electron-impact ion-pair formation from gas-phase SnCl2(OH2) giving SnCl(OH2)⁺ and Cl⁻ by B2GP-PLYP-D3(BJ)//ωB97X-D3(BJ) (remark: not checked against measurements) -> thermochemical threshold energy at 0 K 6.88 eV